Simulation summary

Compound, Space group, System, Method, Remark, Result
ScNiSn, -, "(100) film, about 10 Å thick, with In for the outermost Sn", BEEF-vdW, -, density of states within about 0.2 eV of the Fermi energy 0.708 states/eV per atom
intermetallic TiNb2Mo (110) surface, Fm-3m, t_film = 9.1 Å, HISS, -, density of states within about 0.2 eV of the Fermi energy 1.020 states/eV per atom
RuPt, R-3m, "(11-20) surface, 8.1 Å film", DFT-PBEsol, -, density of states within about 0.2 eV of the Fermi energy 1.592 states/eV per atom
barium silver silicide (BaAgSi), P2_13, "(001)-oriented surface, t_film = 6.8 Å", DFT-r2SCAN, doubtful, density of states within about 0.2 eV of the Fermi energy 0.469 states/eV per atom
intermetallic Ca2Pt2In (100) surface, C2/c, t_film = 14.5 Å, BEEF-vdW, -, density of states within about 0.2 eV of the Fermi energy 0.482 states/eV per atom
Ag3Zn3In, P63/m, "(0001) surface, 7.0 Å film", DFT-r2SCAN, doubtful, density of states within about 0.2 eV of the Fermi energy 0.313 states/eV per atom
Ag5Al, Cmmm, -, DFT (LDA), -, density of states within about 0.2 eV of the Fermi energy 0.294 states/eV per atom
intermetallic Hf2Sn, I4/mmm, -, DFT-r2SCAN, -, density of states within about 0.2 eV of the Fermi energy 0.456 states/eV per atom; average v_F 3.523 10⁵ m/s
intermetallic Mo8Ru, I4/mmm, -, r²SCAN+SOC, -, density of states within about 0.2 eV of the Fermi energy 0.876 states/eV per atom
lanthanum palladium germanide (La3Pd3Ge), Imm2, "(010)-oriented surface, t_film = 4.3 Å", DFT-PBEsol, -, density of states within about 0.2 eV of the Fermi energy 0.922 states/eV per atom
intermetallic La3RhAu, -, "(110)-cut slab, approximately 12 Å thick, indexed in the unit cell of the ordered structure", HSE12, -, density of states within about 0.2 eV of the Fermi energy 0.764 states/eV per atom
cesium tantalum bromide (Cs2TaBr6), P-3m1, "(0001)-oriented surface, t_film = 6.3 Å", DFT (LDA), -, density of states within about 0.2 eV of the Fermi energy 1.205 states/eV per atom
L12 Ni3Fe (311) surface, -, t_film = 4.2 Å, PBEsol+SOC, -, density of states within about 0.2 eV of the Fermi energy 1.079 states/eV per atom; largest atomic spin magnetic moment 2.990 μB; largest magnitude of the atomic orbital moment μ_L 0.083 μB
intermetallic TiMo2Al2, -, "(100)-cut slab, ≈10-Å-thick layer with the outermost Al substituted by Pt, indices in the ordered crystal's lattice basis", BEEF-vdW, -, density of states within about 0.2 eV of the Fermi energy 0.963 states/eV per atom
hafnium zirconium niobium nitride (HfZrNb2N4), P3m1, -, DFT-r2SCAN, -, density of states within about 0.2 eV of the Fermi energy 0.267 states/eV per atom
Sn2Ge3C, P3m1, -, DFT-PBEsol, -, density of states within about 0.2 eV of the Fermi energy 0.133 states/eV per atom; Hill-averaged shear modulus G_H 37.78 GPa; Young's modulus (Voigt–Reuss–Hill average) 96.18 GPa; elastic stiffness c11 119.8 GPa; elastic stiffness c12 47.18 GPa; elastic stiffness c13 36.88 GPa
intermetallic Mg3Y4Bi, R-3m, -, DFT-r2SCAN, -, density of states within about 0.2 eV of the Fermi energy 0.700 states/eV per atom
calcium copper germanide (CaCu2Ge), P6_3/mmc, "(10-10)-oriented surface, t_film = 7.1 Å", r²SCAN+SOC, doubtful, density of states within about 0.2 eV of the Fermi energy 0.235 states/eV per atom
UPAs, P4/nmm, -, DFT-r2SCAN, -, density of states within about 0.2 eV of the Fermi energy 0.901 states/eV per atom; near-E_F spin polarization 61.07 %; largest atomic spin magnetic moment 1.580 μB
intermetallic Co2Cu2Al (001) surface, I4/mmm, t_film = 14.2 Å, DFT (LDA), -, "density of states within about 0.2 eV of the Fermi energy 1.149 states/eV per atom; near-E_F spin polarization -61.72 %; largest atomic spin magnetic moment 0.704 μB; magnetocrystalline anisotropy energy (MAE, easy axis positive) -0.088 meV atom⁻¹; magnetocrystalline anisotropy energy per unit film area (positive for an easy axis) -1.837 mJ/m²; M_orb for the most magnetic atomic species 0.025 μB"
BaMg5Pt2, Immm, "(010) surface, 8.2 Å film", v2-sregTM, doubtful, density of states within about 0.2 eV of the Fermi energy 0.512 states/eV per atom
Fe4Pd4Ni5, -, "(100) film, about 9 Å thick (on the ordered crystal's own axes)", DFT-PBEsol, -, density of states within about 0.2 eV of the Fermi energy 0.848 states/eV per atom; near-E_F spin polarization -63.68 %; largest atomic spin magnetic moment 3.143 μB
LaRhPtAl2, P4/nmm, "(100) surface, 4.3 Å film", DFT-r2SCAN, -, density of states within about 0.2 eV of the Fermi energy 0.517 states/eV per atom
nickel vanadium sulfide (NiV2S4), C2/m, "(010)-oriented surface, t_film = 7.9 Å", TASK, -, density of states within about 0.2 eV of the Fermi energy 0.621 states/eV per atom
intermetallic Ti4Nb3Pt2, -, "(10-10)-cut slab, approximately 8 Å thick, indexed in the unit cell of the ordered structure", DFT-r2SCAN, -, density of states within about 0.2 eV of the Fermi energy 0.827 states/eV per atom
titanium indium tin carbide (Ti4InSnC2), P-6m2, "(11-20)-oriented surface, t_film = 7.8 Å", HSE12s, -, density of states within about 0.2 eV of the Fermi energy 0.455 states/eV per atom
TiSnSe2Te2, P2/m, "isolated sheet, 1L", HSE06+D3(BJ), "doubtful: the k-mesh, or the interpolation on it, may be too coarse", density of states within about 0.2 eV of the Fermi energy 0.179 states/eV per atom
LaRhBN (001) surface, P4/nmm, t_film = 22.4 Å, DFT-r2SCAN, -, density of states within about 0.2 eV of the Fermi energy 0.223 states/eV per atom
intermetallic AgAl, -, "(100)-cut slab, film thickness ~9 Å, {110}-oriented with respect to the parent cubic axes, Sn in place of the outermost Al", DFT (LDA), doubtful, density of states within about 0.2 eV of the Fermi energy 0.324 states/eV per atom
rock-salt ScSe, Fm-3m, "(110) surface, 15.3 Å film", DFT (LDA), -, density of states within about 0.2 eV of the Fermi energy 0.704 states/eV per atom
lanthanum bismuth nitride (La7Bi3N2), Cmmm, "(010)-oriented surface, t_film = 12.7 Å", DFT-r2SCAN, -, density of states within about 0.2 eV of the Fermi energy 0.773 states/eV per atom
intermetallic WCr2, I4/mmm, -, DFT-PBEsol, -, density of states within about 0.2 eV of the Fermi energy 0.641 states/eV per atom; average v_F 5.023 10⁵ m/s